Calculated properties

Bi$_4$CaO$_9$ in P-3, #147
functional: r2SCAN+rVV10
bulk modulus: 57 GPa